Ag₂Pd₃Y₃ (No. 193) / r²SCAN / plasma frequency 3.42 eV / r.m.s. Fermi speed 3.91 ×10⁵ m/s / resistivity–mean free path product (ρλ) 17.6 ×10⁻¹⁶ Ω m² / ħω_p,min 3.00 eV / largest principal plasma frequency 4.14 eV / ρλ product along the best axis 11.6 ×10⁻¹⁶ Ω m²